With PBE, we obtain for the lithium tantalum osmium oxide Li$_{2}$TaOsO$_{6}$ (R3) (+1.2% (0001) biaxial strain) a volume of 11 Å³/atom.
Calculations on vacancy-ordered double perovskite rubidium hexachlorotitanate(IV) with GW (G0W0 from PBE) yield a theoretical band gap of 4.9 eV.
With LDA, we obtain for Sc$_{2}$Ge$_{3}$Te$_{6}$ (R3m) (+2% (0001) biaxial strain) a volume of 27 Å³/atom.
With PBE0, we obtain for the barium lead tin oxide BaPbSn$_{2}$O$_{6}$ (P4/mmm) ([001] axis strained by +1%, remaining dimensions unchanged) a theoretical band gap of 3.3 eV.
Calculations on WS3 (P4/ncc) with HSE06 yield a theoretical band gap of 1.5 eV.
Calculations on NaAgCl2 (P3m1) with PBEsol yield an energy of formation of -1.1 eV/atom.
With vdW-DF2, we obtain for barium tritelluride (P-42$_{1}$m) an energy of formation of -1.0 eV/atom.
With PBEsol, we obtain for the tantalum niobium nitride Ta$_{2}$NbN$_{3}$ (P-62m) a volume of 11 Å³/atom.
With PBEsol, we obtain for TiMg$_{2}$SiO$_{6}$ (R3) (+1% [0001] uniaxial strain) (remark: doubtful: it includes the strain energy of another functional's geometry) an energy relative to the unstrained cell of 2.159 meV/atom.
With r²SCAN, we obtain for ordered Hf$_{0.5}$Zr$_{0.5}$O$_{2}$ (R-3m) (remark: doubtful: it includes the strain energy of another functional's geometry) an energy of formation of -3.7 eV/atom.
Calculations on ordered Ta$_{0.25}$Nb$_{0.75}$S$_{2}$ (P2/m) with GFN1-xTB (tight binding) (remark: doubtful: this method may have relaxed the cell to another structure than the given one) yield a density of states within about 0.4 eV of the Fermi level of 1.145 states/eV per atom.
With PBEsol, we obtain for the platinum palladium silicide PtPdSi$_{2}$ (Pmn2$_{1}$) a density of states within about 0.2 eV of the Fermi level of 0.228 states/eV per atom.
With vdW-DF2, we obtain for the lithium bismuth oxide LiBiO$_{2}$ (P4mm) (remark: doubtful: it includes the strain energy of another functional's geometry) an energy of formation of -1.7 eV/atom.
With LDA, we obtain for intermetallic Mg$_{3}$Al$_{4}$ (C2/m) (+2% (001) biaxial strain, out-of-plane dimension fixed) a density of states at the Fermi level of 0.397 states/eV per atom, an energy relative to the unstrained cell of 6.094 meV/atom and a mean in-plane stress, positive in tension of 2.470 GPa.
With PBE, we obtain for intermetallic MnFePt$_{2}$ (I-4m2) (-1.5% [001] uniaxial strain) a mean transverse strain of 0.490 %.
With optB88-vdW, we obtain for Pt2SSeTe2 (Pm) (+2% biaxial strain in the (001) plane) a density of states within about 0.2 eV of the Fermi level of 0.280 states/eV per atom, an energy relative to the unstrained cell of 5.236 meV/atom and a mean in-plane stress, positive in tension of 1.781 GPa.
With PBE+D3(BJ), we obtain for ordered Mg$_{0.5}$Zn$_{0.5}$Cl$_{2}$ (C2/m) a volume of 22 Å³/atom.
Measurements on Sc2O3 (cubic, Ia-3) find a density of 3.864 g/cm³ (298 K). With r²SCAN, we obtain for scandium sesquioxide (P4$_{2}$/mcm) a density of 3.471 g/cm³, a mean distance to the nearest neighbour of 2.092 Å, a lattice constant a of 5.017 Å, a lattice constant c of 5.243 Å and a mean distance from the Sc site to its 6 nearest neighbours of 2.149 Å.
Calculations on cubic perovskite yttrium monoaluminate (Pm-3m) (under 2.5 GPa pressure) with PBEsol yield a hole mass (harmonic mean over directions) of 0.729 m_e.
Calculations on the tantalum tungsten carbide Ta$_{3}$WC$_{4}$ (C2/m) (ordering with C2/m symmetry, 46% of pairs unlike) with LDA yield a volume of 11 Å³/atom.
With PBE, we obtain for the lithium sodium arsenide Li$_{2}$NaAs (Fm-3m) a bulk modulus of 34 GPa.
With rev-vdW-DF2, we obtain for BAs (P-6m2) (remark: doubtful) a lattice constant c of 7.384 Å.
Calculations on Co$_{4}$BC (I422) (non-spin-polarized) with LDA yield a density of states within about 0.2 eV of the Fermi level of 1.571 states/eV per atom and an energy relative to the ferromagnetic start of 15.06 meV per Co atom.
Experiment gives BiAlO3 (perovskite, R3c) at ambient pressure a density of 8.201 g/cm³ (from unit-cell volume). Calculations on BiAlO3 (R3m) (at 2.5 GPa) with PBE yield a density of 8.341 g/cm³, a mean distance to the nearest neighbour of 1.954 Å and a shortest distance from Bi to another atom of 2.285 Å.
With HSE06@PBE, we obtain for K2CaH2I2 (P4/mmm) a theoretical smallest direct gap of 4.765 eV.
With GLLB-SC, we obtain for MoWSe$_{3}$Te (P3m1) (-1.5% [11-20] uniaxial strain) (remark: doubtful) a hole mass (harmonic mean over directions) of 1.310 m_e.
With PW91, we obtain for the molybdenum rhenium sulfide MoReS$_{4}$ (P-6m2) (remark: doubtful: it includes the strain energy of another functional's geometry) an energy of formation of -0.6 eV/atom.
With PET-OMat-S (machine-learned potential), we obtain for In$_{3}$BAs$_{4}$ (Pm) a shear modulus (Hill average) of 26.89 GPa and a Young's modulus (Hill average) of 69.44 GPa.
Calculations on Sr2Eu2Pd7Sn9 (P-4m2) with PBE+U yield an energy of formation of -0.7 eV/atom.
With PBE+D3(BJ), we obtain for Sb$_{3}$B$_{5}$N$_{8}$ (P3m1) (constrained to the Al$_{3}$B$_{5}$N$_{8}$ lattice) a density of states within about 0.4 eV of the Fermi level of 0.118 states/eV per atom.
Calculations on CuVI$_{2}$F (P2/m) with PET-OMat-S (machine-learned potential) yield a volume of 25 Å³/atom.
Calculations on a sheet of WTe2 (-1.6% uniaxial strain in its plane, at right angles to a shortest lattice vector) with PBE yield an electron affinity of 3.6 eV.